Computed values

Within DFT (r2SCAN), Pt₆GeSi₂ (P6̄2m, hexagonal) (+2% biaxial strain in the (0001) plane) is found to have an average DOS within approximately ±0.2 eV of the Fermi level of 0.193 states/eV per atom.
Within DFT-LDA, rutile WO₂ is found to have an average DOS within approximately ±0.2 eV of the Fermi level of 0.297 states/eV per atom.
Within DFT (PBEsol), Ba₂GaFeO₄F₂ (I4/mmm, tetragonal) (on the lattice of Ba2ScGaO4F2) (remark: doubtful) is found to have an average DOS within approximately ±0.2 eV of the Fermi level of 0.256 states/eV per atom and a spin polarization P close to the Fermi level of -61.29 %.
Within WC, Gd₂Co₂AlAs (P4mm, tetragonal) is found to have an average DOS within approximately ±0.2 eV of the Fermi level of 0.879 states/eV per atom, a spin polarization P close to the Fermi level of 32.73 % and a max. atomic spin moment ms of 7.005 μ_B.